transition-state theory on rev-vdW-DF2//r2SCAN+rVV10 run on amorphous HfO₂ with 6.7 OH per 100 Å² of surface, reaction [C4H10O3Si]H* + HfCl4 → [C4H10O3Si]HfCl3* + HCl at a full inhibitor layer of butyltrihydroxysilane (bound by Si(nBu)(OH)3 + OH* → SiC4H11O3* + H2O; 4.2 per nm²), less one molecule per cell,, 1.19 nm² supercell, gas pressure 10 Pa (remark: not checked against measurements; an unconfirmed saddle; one patch of a glass that a learned potential made; the reference layer relaxed to a lower form; with estimated vibrations) finished: log10 of the net rate per site in s⁻¹, ignoring competing reactions (150 °C) = -0.7, log10 of the net rate per site in s⁻¹, ignoring competing reactions (250 °C) = 1.6, log10 of the net rate per site in s⁻¹, ignoring competing reactions (350 °C) = 1.6